Computed values

When Hf₆BiCeSi₈O₃₂ (#8) is calculated with HSE, the calculated electronic band gap is 0.99 eV.

When AuPd (#141) is calculated with r²SCAN, the atomic volume is 16.2 Å³ per atom.

We ran r²SCAN+rVV10 on HgBaTe₂(410) (#205) (remark: perhaps lowered by a distortion) and found that its surface energy per unit area is 0.42 J m⁻².

When Pd₁₅MnS₁₆ (#82) is calculated with r²SCAN, the compression modulus is 116 GPa.